[r2SCAN] ordered GaAs0.2Sb0.8 (I-4, no. 82): effective mass of electrons = 0.03 m0
[HISS] Ti2WRuN4 (P-6m2): V/N = 9.7 Å^3/atom
[MACE-MPA-0 (machine-learned potential)] Lu-Hf-Ni-Ga compound LuHfNi2Ga4 (Amm2, no. 38): VRH shear modulus G = 62.21 GPa, isotropic Young's modulus in the Voigt–Reuss–Hill (VRH) scheme = 158.5 GPa, VRH Poisson's ratio = 0.274, polycrystalline longitudinal elastic wave velocity vl = 4.513 km s⁻¹, vt (polycrystal) = 2.519 km s⁻¹, Debye temperature derived from elastic moduli = 332.2 K
[PBEsol] InCaSbSe (R3m, no. 160): V/N = 35.2 Å^3/atom
[rVV10+U] scandium bismuth iron oxide (ScBiFe2O6) (R3, no. 146), ferromagnetic: total magnetic moment per atom = 1.00 μ_B/atom
[PBEsol] Cs2GeF6 (Fm-3m, no. 225): static relative permittivity = 5.7
[PET-MAD-S 1.6 (machine-learned potential)] niobium vanadium silicide (NbV2Si) (Ama2, no. 40), (100)-plane biaxial strain: +1%: V/N = 14.2 Å^3/atom
[PBEsol] LaInBi2 (P6/mmm) (remark: doubtful): DOS near EF (about ±0.4 eV) = 0.287 states/eV per atom
[r2SCAN] 2H-ZnSe, uniaxial strain ∥ [11-20]: -1.5%: effective mass of electrons = 0.13 m0 [experimental value: unstrained ZnSe (zincblende): electron mass 0.17 m_e (density-of-states)]
[PBEsol] Fe2Pt2PdNi2 (C2/m), +0.5% uniaxial strain along [001]: calculated electronic band gap = 0.00 eV
[WC] CoAgCu2 (P2/m): DOS near EF (about ±0.2 eV) = 0.828 states/eV per atom, ⟨vF⟩ = 3.112 10⁵ m/s, spin polarization near the Fermi level = -60.89 %, largest on-site spin moment = 1.484 Bohr magnetons
[PET-MAD-S 1.6 (machine-learned potential)] Nb-W compound Nb3W2 (I4/mmm, no. 139): lowest ω_opt(Γ) (< 0 if imaginary) = 79.63 cm⁻¹